Simulation summary

LuPd(110)/Bi2MgO6(110)
functional: r²SCAN+rVV10 with HSE06 band edges
remark: this method failed a lab check: a barrier's change between two metals on one substrate
electron barrier: -1.02 eV
hole barrier: 2.09 eV